formula & space group & case & theory & result \\
\hline
TaRhPt & Imm2 & - & r²SCAN & elastic constant C$_{44}$ 155 GPa; elastic constant C$_{55}$ 63.6 GPa; elastic constant C$_{66}$ 144 GPa \\
ScSn$_{5}$ & Cmmm & - & r²SCAN & width of the hyperbolic region 0.00 eV; average interband contribution to Im(ε) in the 800–2500 nm range 78 \\
Ni$_{4}$Ir$_{3}$Zn & C2/m & 193Ir Mössbauer parameters & r²SCAN & site-averaged isomer shift δ$_{IS}$ (rel. to Ir metal) 0.51 mm/s \\
Sr$_{8}$In$_{3}$ & P-1 & - & r²SCAN & ΔE$_{f}$ -0.37 eV per atom \\
Hf$_{3}$ZrC$_{2}$Te$_{2}$ & P3m1 & - & r²SCAN & bulk modulus K 148 GPa \\
Co$_{2}$HAsO$_{6}$ & P1 & - & r²SCAN+U & convex hull distance ΔE$_{hull}$ 76 meV/atom; density ρ 5.18 g/cm^3 \\
CeNi$_{9}$Ge$_{4}$ & I4/mcm & - & r²SCAN & density ρ 8.77 g/cm^3 \\
BaSr$_{2}$FeO$_{5}$ & Immm & - & HSE & calculated E$_{g}$ 0.00 eV \\